First-principles data

[PBEsol + harmonic transition-state theory on rescaled r2SCAN geometries and vibrations] TiC (#225), diffusion of interstitial I, at rest I takes a site of C and pushes that atom out (remark: not checked against measurements; the small cell strains the interstitial, raising its energy; the small cell strains the saddle, raising its energy; a lower path may have been missed; most of the impurity would be trapped at vacancies, so a measured diffusivity would be lower): base-10 logarithm of the diffusivity D (m²/s) at 100 °C = -75.5, base-10 logarithm of the diffusivity D (m²/s) at 400 °C = -44.8, base-10 logarithm of the diffusivity D (m²/s) at 800 °C = -30.5, diffusion Ea (local Arrhenius slope, 400 °C) = 5.11 eV, log10 D0 (D0 in m²/s, T = 400 °C) = -6.6
[r2SCAN+rVV10 + harmonic transition-state theory on rescaled r2SCAN geometries and vibrations] Ni₂Si (#62), diffusion of interstitial He, in the fastest direction, along [010] (remark: not checked against measurements; an unconverged hop may be higher; most of the impurity would be trapped at vacancies, so a measured diffusivity would be lower): base-10 logarithm of the diffusivity D (m²/s) at 100 °C = -11.0, base-10 logarithm of the diffusivity D (m²/s) at 400 °C = -8.7, base-10 logarithm of the diffusivity D (m²/s) at 800 °C = -7.6, diffusion Ea (local Arrhenius slope, 400 °C) = 0.38 eV, log10 D0 (D0 in m²/s, T = 400 °C) = -5.9
[r2SCAN+rVV10 + harmonic transition-state theory on rescaled r2SCAN geometries and vibrations] Ni₂Al₃ (#164), diffusion of interstitial Br, at rest Br takes a site of Ni and pushes that atom out, in the fastest direction, within the (001) plane (remark: not checked against measurements; the lowest interstitial has a host atom off its site, which may take a high barrier to reach; one saddle of the network is mostly a move of host atoms, with an assumed prefactor; most of the impurity would be trapped at vacancies, so a measured diffusivity would be lower; reaching this path from the most stable site may cost more): base-10 logarithm of the diffusivity D (m²/s) at 100 °C = -20.6, base-10 logarithm of the diffusivity D (m²/s) at 400 °C = -14.7, base-10 logarithm of the diffusivity D (m²/s) at 800 °C = -11.9, diffusion Ea (local Arrhenius slope, 400 °C) = 0.99 eV, log10 D0 (D0 in m²/s, T = 400 °C) = -7.2
[r2SCAN + harmonic transition-state theory] additional N atom in a-Ru₇₂B₂₈, mean over cells, no tunneling (remark: not checked against measurements; a most stable site has a host atom moved to another place, and a lower one may have been missed; an unconverged hop may be higher; for H in metallic glasses such barriers are mostly above the measured ones; a learned potential made the glass; may be off by several orders of magnitude): decimal logarithm of diffusivity D in m²·s⁻¹ at T = 25 °C = -35.0, decimal logarithm of diffusivity D in m²·s⁻¹ at T = 100 °C = -29.3, decimal logarithm of diffusivity D in m²·s⁻¹ at T = 400 °C = -19.2
[r2SCAN + harmonic transition-state theory] Al (#225), diffusion of interstitial S (remark: not checked against measurements; the barrier differs much at the rougher settings that chose the path; most of the impurity would be trapped at vacancies, so a measured diffusivity would be lower): base-10 logarithm of the diffusivity D (m²/s) at 100 °C = -12.3, base-10 logarithm of the diffusivity D (m²/s) at 400 °C = -9.6, base-10 logarithm of the diffusivity D (m²/s) at 800 °C = -8.4, diffusion Ea (local Arrhenius slope, 400 °C) = 0.44 eV, log10 D0 (D0 in m²/s, T = 400 °C) = -6.3
[r2SCAN + harmonic transition-state theory] Ta₂C (#164), diffusion of interstitial Cl, at rest Cl takes a site of C and pushes that atom out, in the fastest direction, within the (001) plane (remark: not checked against measurements; the lowest interstitial has a host atom off its site, which may take a high barrier to reach; in the undisturbed crystal it would dissolve less, bind to vacancies more strongly and perhaps move faster; one saddle of the network is mostly a move of host atoms, with an assumed prefactor; one hop wasn't confirmed by a DFT saddle, so a barrier may be higher; most of the impurity would be trapped at vacancies, so a measured diffusivity would be lower; reaching this path from the most stable site may cost more): base-10 logarithm of the diffusivity D (m²/s) at 100 °C = -39.0, base-10 logarithm of the diffusivity D (m²/s) at 400 °C = -25.0, base-10 logarithm of the diffusivity D (m²/s) at 800 °C = -18.5, diffusion Ea (local Arrhenius slope, 400 °C) = 2.33 eV, log10 D0 (D0 in m²/s, T = 400 °C) = -7.6
[PBEsol + harmonic transition-state theory on rescaled r2SCAN geometries and vibrations] Mo₂C (#60), diffusion of interstitial Cl, in the slowest direction, along [010] (remark: not checked against measurements; the lowest interstitial has a host atom off its site, which may take a high barrier to reach; in the undisturbed crystal it would dissolve less, bind to vacancies more strongly and perhaps move faster; the small cell strains the saddle, raising its energy; one saddle of the network is mostly a move of host atoms, with an assumed prefactor; most of the impurity would be trapped at vacancies, so a measured diffusivity would be lower; reaching this path from the most stable site may cost more): base-10 logarithm of the diffusivity D (m²/s) at 100 °C = -41.5, base-10 logarithm of the diffusivity D (m²/s) at 400 °C = -25.9, base-10 logarithm of the diffusivity D (m²/s) at 800 °C = -18.7, diffusion Ea (local Arrhenius slope, 400 °C) = 2.58 eV, log10 D0 (D0 in m²/s, T = 400 °C) = -6.6
[r2SCAN + harmonic transition-state theory] Ru₂Al₃ (#139), diffusion of interstitial Br, in the fastest direction, within the (001) plane (remark: not checked against measurements; the small cell strains the interstitial, raising its energy; the small cell strains the saddle, raising its energy; most of the impurity would be trapped at vacancies, so a measured diffusivity would be lower; reaching this path from the most stable site may cost more): base-10 logarithm of the diffusivity D (m²/s) at 100 °C = -35.5, base-10 logarithm of the diffusivity D (m²/s) at 400 °C = -22.4, base-10 logarithm of the diffusivity D (m²/s) at 800 °C = -16.3, diffusion Ea (local Arrhenius slope, 400 °C) = 2.18 eV, log10 D0 (D0 in m²/s, T = 400 °C) = -6.1
[PBEsol + harmonic transition-state theory on rescaled r2SCAN geometries and vibrations] RuO₂ (#136), diffusion of interstitial C, in the fastest direction, along [001] (remark: not checked against measurements; run without spin, though r2SCAN would give the crystal moments; one hop wasn't confirmed by a DFT saddle, so a barrier may be higher; most of the impurity would be trapped at vacancies, so a measured diffusivity would be lower): base-10 logarithm of the diffusivity D (m²/s) at 100 °C = -19.2, base-10 logarithm of the diffusivity D (m²/s) at 400 °C = -13.8, base-10 logarithm of the diffusivity D (m²/s) at 800 °C = -11.3, diffusion Ea (local Arrhenius slope, 400 °C) = 0.90 eV, log10 D0 (D0 in m²/s, T = 400 °C) = -7.0
[PBEsol + harmonic transition-state theory on rescaled r2SCAN geometries and vibrations] MoSi₂ (#139), diffusion of interstitial O, in the slowest direction, along [001] (remark: not checked against measurements): base-10 logarithm of the diffusivity D (m²/s) at 100 °C = -19.6, base-10 logarithm of the diffusivity D (m²/s) at 400 °C = -13.5, base-10 logarithm of the diffusivity D (m²/s) at 800 °C = -10.7, diffusion Ea (local Arrhenius slope, 400 °C) = 1.01 eV, log10 D0 (D0 in m²/s, T = 400 °C) = -5.9
[r2SCAN + harmonic transition-state theory] HfB₂ (#191), diffusion of interstitial O, in the slowest direction, within the (001) plane (remark: not checked against measurements; most of the impurity would be trapped at vacancies, so a measured diffusivity would be lower): base-10 logarithm of the diffusivity D (m²/s) at 100 °C = -20.7, base-10 logarithm of the diffusivity D (m²/s) at 400 °C = -14.5, base-10 logarithm of the diffusivity D (m²/s) at 800 °C = -11.6, diffusion Ea (local Arrhenius slope, 400 °C) = 1.04 eV, log10 D0 (D0 in m²/s, T = 400 °C) = -6.7
[PBEsol + harmonic transition-state theory on rescaled r2SCAN geometries and vibrations] WN (Pm-3m), O migration by the interstitial mechanism, at rest O takes a site of N and pushes that atom out (remark: not checked against measurements; the lowest interstitial has a host atom off its site, which may take a high barrier to reach; in the undisturbed crystal it would dissolve less, bind to vacancies much more strongly and perhaps move faster; the barrier for three-dimensional diffusion is at rougher settings; one hop wasn't confirmed by a DFT saddle, so a barrier may be higher; a lower path may have been missed; reaching this path from the most stable site may cost more): base-10 logarithm of the diffusivity D (m²/s) at 100 °C = -81.6, base-10 logarithm of the diffusivity D (m²/s) at 400 °C = -48.3, base-10 logarithm of the diffusivity D (m²/s) at 800 °C = -32.8, diffusion Ea (local Arrhenius slope, 400 °C) = 5.53 eV, log10 D0 (D0 in m²/s, T = 400 °C) = -6.8